Simulation summary

crystal & symmetry & system & functional & remark & result \\
\hline
CuPdSrAsSb & P4/nmm, tetragonal & - & PBEsol+DMFT & - & maximum dynamically screened moment of a d shell in the paramagnetic state 0.018 μ_B; instantaneous d-shell moment (maximum over sites) 0.667 μ_B; quasiparticle mass enhancement 1.012 \\
211 MAX phase AlTi$_2$C & - & titanium-site scandium (ScTi), 25% Sc & PBEsol+DMFT & - & maximum dynamically screened moment of a d shell in the paramagnetic state 0.090 μ_B; instantaneous d-shell moment (maximum over sites) 1.553 μ_B \\
MoHf$_2$O$_6$ & P$\bar{1}$, triclinic & - & PBEsol+DMFT & - & maximum dynamically screened moment of a d shell in the paramagnetic state 1.752 μ_B; instantaneous d-shell moment (maximum over sites) 2.167 μ_B \\
Ga$_5$Co$_6$Ge & Cmmm, orthorhombic & - & PBEsol+DMFT & - & maximum dynamically screened moment of a d shell in the paramagnetic state 0.286 μ_B; instantaneous d-shell moment (maximum over sites) 1.370 μ_B; quasiparticle mass enhancement 1.574 \\
NaCaCrH6 & F-43m & Zn substituting for Cr, 1 in 4 & PBEsol+DMFT & - & maximum dynamically screened moment of a d shell in the paramagnetic state 3.236 μ_B; instantaneous d-shell moment (maximum over sites) 3.415 μ_B \\
M-NbGdO$_4$ & - & niobium-site copper (CuNb), 25% Cu & PBEsol+DMFT & - & maximum dynamically screened moment of a d shell in the paramagnetic state 0.000 μ_B; instantaneous d-shell moment (maximum over sites) 0.867 μ_B \\
D03 Fe3Ga & Fm-3m & Ni substituting for Fe (next to 8 Fe), 1 in 24 & PBEsol+DMFT & - & maximum dynamically screened moment of a d shell in the paramagnetic state 2.341 μ_B; instantaneous d-shell moment (maximum over sites) 2.623 μ_B \\
MoZrTi$_2$C$_4$ & R3m, rhombohedral & - & PBEsol+DMFT & - & maximum dynamically screened moment of a d shell in the paramagnetic state 0.090 μ_B; instantaneous d-shell moment (maximum over sites) 1.730 μ_B; quasiparticle mass enhancement 1.059 \\
RhIrLaSb$_2$ & P4/nmm, tetragonal & - & PBEsol+DMFT & - & maximum dynamically screened moment of a d shell in the paramagnetic state 0.142 μ_B; instantaneous d-shell moment (maximum over sites) 1.159 μ_B; quasiparticle mass enhancement 1.083 \\
FeCa$_2$O$_3$Br & P4/nmm, tetragonal & 2D slab, 1 layer & PBEsol+DMFT & not the ground state & maximum dynamically screened moment of a d shell in the paramagnetic state 4.611 μ_B; instantaneous d-shell moment (maximum over sites) 4.646 μ_B \\
Pb$_3$SnZn$_2$Rh$_8$Fe$_2$ & I4/mmm, tetragonal & - & PBEsol+DMFT & - & maximum dynamically screened moment of a d shell in the paramagnetic state 2.876 μ_B; instantaneous d-shell moment (maximum over sites) 2.993 μ_B \\
clinopyroxene FeNaGe$_2$O$_6$ & - & (110) surface plane, 13.1 Å film & PBEsol+DMFT & not the ground state & maximum dynamically screened moment of a d shell in the paramagnetic state 4.729 μ_B; instantaneous d-shell moment (maximum over sites) 4.754 μ_B \\
CrNbCN & R3m & (11-20) surface, 9.2 Å film & PBEsol+DMFT & - & maximum dynamically screened moment of a d shell in the paramagnetic state 1.414 μ_B; instantaneous d-shell moment (maximum over sites) 2.271 μ_B \\
beta-InSe & - & selenium-site cobalt (CoSe), 6.25% Co & PBEsol+DMFT & - & maximum dynamically screened moment of a d shell in the paramagnetic state 1.871 μ_B; instantaneous d-shell moment (maximum over sites) 2.017 μ_B \\
VInO$_4$ & - & thin (001)-oriented layer, about 7 Å thick & PBEsol+DMFT & - & maximum dynamically screened moment of a d shell in the paramagnetic state 0.000 μ_B; instantaneous d-shell moment (maximum over sites) 1.471 μ_B \\
Zn$_3$Ta & P6$_3$/mmc, hexagonal & tantalum-site manganese (MnTa) (site 2 of 2), 1 in 12 & PBEsol+DMFT & - & maximum dynamically screened moment of a d shell in the paramagnetic state 1.872 μ_B; instantaneous d-shell moment (maximum over sites) 2.616 μ_B \\
NbY$_4$N$_5$ & I4, tetragonal & (110) surface plane, 5.3 Å film & PBEsol+DMFT & - & maximum dynamically screened moment of a d shell in the paramagnetic state 0.155 μ_B; instantaneous d-shell moment (maximum over sites) 1.553 μ_B; quasiparticle mass enhancement 1.047 \\
fcc Co & - & substitutional antimony (SbCo), 1 in 27 & PBEsol+DMFT & - & maximum dynamically screened moment of a d shell in the paramagnetic state 0.868 μ_B; instantaneous d-shell moment (maximum over sites) 1.660 μ_B \\
AuPtFe$_2$ & P4/mmm, tetragonal & (110) surface plane, 3.8 Å film & PBEsol+DMFT & - & maximum dynamically screened moment of a d shell in the paramagnetic state 2.862 μ_B; instantaneous d-shell moment (maximum over sites) 2.976 μ_B \\
CrCu$_4$Se$_4$ & I$\bar{4}$2m, tetragonal & - & PBEsol+DMFT & - & maximum dynamically screened moment of a d shell in the paramagnetic state 2.863 μ_B; instantaneous d-shell moment (maximum over sites) 3.333 μ_B \\
Sr2MgRhO6 & I4/m & - & PBEsol+DMFT & not the ground state & maximum dynamically screened moment of a d shell in the paramagnetic state 1.501 μ_B; instantaneous d-shell moment (maximum over sites) 2.050 μ_B \\
HfPtZn & P-62m & V substituting for Hf, 11.1% V & PBEsol+DMFT & - & maximum dynamically screened moment of a d shell in the paramagnetic state 2.409 μ_B; instantaneous d-shell moment (maximum over sites) 2.877 μ_B \\
Al$_2$Fe$_3$B$_2$ & Cmmm, orthorhombic & (110) surface plane, 5.7 Å film & PBEsol+DMFT & - & maximum dynamically screened moment of a d shell in the paramagnetic state 1.504 μ_B; instantaneous d-shell moment (maximum over sites) 2.165 μ_B; quasiparticle mass enhancement 2.651 \\
HfNbSeSTe2 & P1 & - & PBEsol+DMFT & - & maximum dynamically screened moment of a d shell in the paramagnetic state 0.284 μ_B; instantaneous d-shell moment (maximum over sites) 1.747 μ_B; quasiparticle mass enhancement 1.147 \\
Heusler Co$_2$MnSi & Fm$\bar{3}$m, cubic & silicon-site arsenic (AsSi), 1 in 8 & PBEsol+DMFT & - & maximum dynamically screened moment of a d shell in the paramagnetic state 3.343 μ_B; instantaneous d-shell moment (maximum over sites) 3.533 μ_B \\
Zn$_2$Co$_3$Ge$_2$ & R$\bar{3}$m, rhombohedral & (0001) surface plane, 6.4 Å film & PBEsol+DMFT & - & maximum dynamically screened moment of a d shell in the paramagnetic state 0.222 μ_B; instantaneous d-shell moment (maximum over sites) 1.365 μ_B; quasiparticle mass enhancement 1.337 \\
MnZr$_6$Si$_2$ & P$\bar{6}$2m, hexagonal & - & PBEsol+DMFT & - & maximum dynamically screened moment of a d shell in the paramagnetic state 0.471 μ_B; instantaneous d-shell moment (maximum over sites) 2.052 μ_B \\
NiPdFe$_2$ & I4/mmm, tetragonal & - & PBEsol+DMFT & - & maximum dynamically screened moment of a d shell in the paramagnetic state 2.432 μ_B; instantaneous d-shell moment (maximum over sites) 2.699 μ_B \\
Fe$_4$ZrP$_2$ & P4$_2$/mnm, tetragonal & phosphorus-site arsenic (AsP), 1 in 8 & PBEsol+DMFT & - & maximum dynamically screened moment of a d shell in the paramagnetic state 0.632 μ_B; instantaneous d-shell moment (maximum over sites) 1.842 μ_B \\
tavorite-type HFeSO5 & C2/c & neutral S vacancy, 32-atom cell & PBEsol+DMFT & not the ground state & maximum dynamically screened moment of a d shell in the paramagnetic state 4.757 μ_B; instantaneous d-shell moment (maximum over sites) 4.779 μ_B \\
Zr2WTiTe8 & C2/m & - & PBEsol+DMFT & - & maximum dynamically screened moment of a d shell in the paramagnetic state 0.120 μ_B; instantaneous d-shell moment (maximum over sites) 1.566 μ_B; quasiparticle mass enhancement 1.028 \\
L10 CoPt & P4/mmm & - & PBEsol+DMFT & - & maximum dynamically screened moment of a d shell in the paramagnetic state 1.412 μ_B; instantaneous d-shell moment (maximum over sites) 1.850 μ_B \\